Hf₂Ge (space group I4/mcm), germanium-site beryllium (Be_Ge), Be doping level: 25%
functional: WC
density of states within about 0.4 eV of the Fermi level: 0.770 states/eV per atom

(001)-oriented Ti₂V₂C₃ surface (space group C2/m), d_slab = 4.9 Å
functional: DFT-r2SCAN
remark: doubtful: a missing or small moment may come from starting with too little spin, or none
work function: 3.74 eV